First-principles data

InLa6Zn5 (Cmmm)
functional: r2SCAN
400–700 nm absorption cross section per volume of a sphere in water in the small-particle limit: 19 μm²/μm³
700–1350 nm absorption cross section per volume of a sphere in water in the small-particle limit: 4.7 μm²/μm³

FeNb4P (P4/mcc)
functional: r2SCAN
400–700 nm absorption cross section per volume of a sphere in water in the small-particle limit: 10 μm²/μm³
700–1350 nm absorption cross section per volume of a sphere in water in the small-particle limit: 3.5 μm²/μm³

AuSnV6 (Pm-3)
functional: r2SCAN
400–700 nm absorption cross section per volume of a sphere in water in the small-particle limit: 12 μm²/μm³
700–1350 nm absorption cross section per volume of a sphere in water in the small-particle limit: 3.7 μm²/μm³

BaSrCa2Au (P4/mmm)
functional: r2SCAN
400–700 nm absorption cross section per volume of a sphere in water in the small-particle limit: 46 μm²/μm³
700–1350 nm absorption cross section per volume of a sphere in water in the small-particle limit: 8.6 μm²/μm³

As2PZn4 (Fd-3m)
functional: r2SCAN
400–700 nm absorption cross section per volume of a sphere in water in the small-particle limit: 9.3 μm²/μm³
700–1350 nm absorption cross section per volume of a sphere in water in the small-particle limit: 9.1 μm²/μm³

Zr2VAu (P4/mmm)
functional: r2SCAN
400–700 nm absorption cross section per volume of a sphere in water in the small-particle limit: 13 μm²/μm³
700–1350 nm absorption cross section per volume of a sphere in water in the small-particle limit: 5.7 μm²/μm³

ordered TiNiCuIn0.5Al0.5 (P-4m2)
functional: r2SCAN
400–700 nm absorption cross section per volume of a sphere in water in the small-particle limit: 12 μm²/μm³
700–1350 nm absorption cross section per volume of a sphere in water in the small-particle limit: 6.2 μm²/μm³

AgYZn (P6_3/mmc)
functional: r2SCAN
400–700 nm absorption cross section per volume of a sphere in water in the small-particle limit: 37 μm²/μm³
700–1350 nm absorption cross section per volume of a sphere in water in the small-particle limit: 4.4 μm²/μm³

In11Sr3 (Immm)
functional: r2SCAN
400–700 nm absorption cross section per volume of a sphere in water in the small-particle limit: 12 μm²/μm³
700–1350 nm absorption cross section per volume of a sphere in water in the small-particle limit: 4.3 μm²/μm³

La3Pd8Sr (P3m1)
functional: r2SCAN
400–700 nm absorption cross section per volume of a sphere in water in the small-particle limit: 14 μm²/μm³
700–1350 nm absorption cross section per volume of a sphere in water in the small-particle limit: 4.9 μm²/μm³

Ba3Ca2Sb4 (C2/m)
functional: r2SCAN+rVV10
400–700 nm absorption cross section per volume of a sphere in water in the small-particle limit: 8.9 μm²/μm³
700–1350 nm absorption cross section per volume of a sphere in water in the small-particle limit: 0.72 μm²/μm³

AlAu3CaSn (C2/c)
functional: r2SCAN
400–700 nm absorption cross section per volume of a sphere in water in the small-particle limit: 15 μm²/μm³
700–1350 nm absorption cross section per volume of a sphere in water in the small-particle limit: 3.3 μm²/μm³

anilite Cu7S4
functional: r2SCAN
400–700 nm absorption cross section per volume of a sphere in water in the small-particle limit: 5.6 μm²/μm³
700–1350 nm absorption cross section per volume of a sphere in water in the small-particle limit: 6.7 μm²/μm³

AlCu8Zn2 (Immm)
functional: r2SCAN
400–700 nm absorption cross section per volume of a sphere in water in the small-particle limit: 28 μm²/μm³
700–1350 nm absorption cross section per volume of a sphere in water in the small-particle limit: 1.1 μm²/μm³

Ag5Al2 (C2/m)
functional: r2SCAN
400–700 nm absorption cross section per volume of a sphere in water in the small-particle limit: 19 μm²/μm³
700–1350 nm absorption cross section per volume of a sphere in water in the small-particle limit: 3.1 μm²/μm³

Ge2NaPd3 (Imma)
functional: r2SCAN
400–700 nm absorption cross section per volume of a sphere in water in the small-particle limit: 18 μm²/μm³
700–1350 nm absorption cross section per volume of a sphere in water in the small-particle limit: 6.2 μm²/μm³

BaNiSi3 (Cmcm)
functional: r2SCAN
400–700 nm absorption cross section per volume of a sphere in water in the small-particle limit: 14 μm²/μm³
700–1350 nm absorption cross section per volume of a sphere in water in the small-particle limit: 5.0 μm²/μm³

BaGaMgPd (R3m)
functional: r2SCAN
400–700 nm absorption cross section per volume of a sphere in water in the small-particle limit: 34 μm²/μm³
700–1350 nm absorption cross section per volume of a sphere in water in the small-particle limit: 6.3 μm²/μm³

Nb2Ni2Au (P4/mbm)
functional: r2SCAN
400–700 nm absorption cross section per volume of a sphere in water in the small-particle limit: 9.6 μm²/μm³
700–1350 nm absorption cross section per volume of a sphere in water in the small-particle limit: 4.2 μm²/μm³

Nb5Cr4Mn (P4/mmm)
functional: r2SCAN
400–700 nm absorption cross section per volume of a sphere in water in the small-particle limit: 7.8 μm²/μm³
700–1350 nm absorption cross section per volume of a sphere in water in the small-particle limit: 5.0 μm²/μm³

CaNiZn (P6_3/mmc)
functional: r2SCAN
400–700 nm absorption cross section per volume of a sphere in water in the small-particle limit: 19 μm²/μm³
700–1350 nm absorption cross section per volume of a sphere in water in the small-particle limit: 7.1 μm²/μm³

ordered Ba0.5Sr0.5Au5 (Pmmm)
functional: r2SCAN
400–700 nm absorption cross section per volume of a sphere in water in the small-particle limit: 28 μm²/μm³
700–1350 nm absorption cross section per volume of a sphere in water in the small-particle limit: 6.7 μm²/μm³

In2Pd4Sr (I4/mcm)
functional: r2SCAN
400–700 nm absorption cross section per volume of a sphere in water in the small-particle limit: 26 μm²/μm³
700–1350 nm absorption cross section per volume of a sphere in water in the small-particle limit: 5.8 μm²/μm³

GeSTh (I4/mmm)
functional: r2SCAN
400–700 nm absorption cross section per volume of a sphere in water in the small-particle limit: 14 μm²/μm³
700–1350 nm absorption cross section per volume of a sphere in water in the small-particle limit: 8.8 μm²/μm³

B2Rh3Sr (P6/mmm)
functional: r2SCAN
400–700 nm absorption cross section per volume of a sphere in water in the small-particle limit: 18 μm²/μm³
700–1350 nm absorption cross section per volume of a sphere in water in the small-particle limit: 5.6 μm²/μm³

Au7CaPd5 (Imm2)
functional: r2SCAN
400–700 nm absorption cross section per volume of a sphere in water in the small-particle limit: 21 μm²/μm³
700–1350 nm absorption cross section per volume of a sphere in water in the small-particle limit: 5.9 μm²/μm³

GaSn2V2 (Cmce)
functional: r2SCAN
400–700 nm absorption cross section per volume of a sphere in water in the small-particle limit: 10 μm²/μm³
700–1350 nm absorption cross section per volume of a sphere in water in the small-particle limit: 3.7 μm²/μm³

C2N2NbZr3 (R-3m)
functional: r2SCAN
400–700 nm absorption cross section per volume of a sphere in water in the small-particle limit: 33 μm²/μm³
700–1350 nm absorption cross section per volume of a sphere in water in the small-particle limit: 3.3 μm²/μm³

NaPd3Si2 (Imm2)
functional: r2SCAN
400–700 nm absorption cross section per volume of a sphere in water in the small-particle limit: 21 μm²/μm³
700–1350 nm absorption cross section per volume of a sphere in water in the small-particle limit: 5.8 μm²/μm³

BaCu3S3 (Pm-3n)
functional: r2SCAN
400–700 nm absorption cross section per volume of a sphere in water in the small-particle limit: 2.5 μm²/μm³
700–1350 nm absorption cross section per volume of a sphere in water in the small-particle limit: 18 μm²/μm³

orthorhombic PdSn
functional: r2SCAN
400–700 nm absorption cross section per volume of a sphere in water in the small-particle limit: 15 μm²/μm³
700–1350 nm absorption cross section per volume of a sphere in water in the small-particle limit: 4.9 μm²/μm³

Ir3ScSi7 (R-3c)
functional: r2SCAN
400–700 nm absorption cross section per volume of a sphere in water in the small-particle limit: 6.8 μm²/μm³
700–1350 nm absorption cross section per volume of a sphere in water in the small-particle limit: 1.8 μm²/μm³